At the r2SCAN+SOC level, a (001) slab of IrPtGe2 (P21/m, No. 11) (slab thickness = 6.2 Å) (remark: doubtful: it includes the strain energy of another functional's geometry) shows a γ_surf of 1.42 J m⁻².

According to LDA, a (110) slab of InGaBi2 (I-42d, No. 122) (slab thickness = 4.6 Å) (remark: doubtful: it includes the strain energy of another functional's geometry) has a γ_surf of 0.42 J m⁻².

According to PBEsol, the (110) surface of Zr2Pd2AlSb (I-42d) (11.0 Å film) has a γ_surf of 1.85 J m⁻².

According to BEEF-vdW, the (100) surface of NiAu2In (I4/mmm) (8.1 Å film) (remark: doubtful: it includes the strain energy of another functional's geometry) has a γ_surf of 0.78 J m⁻².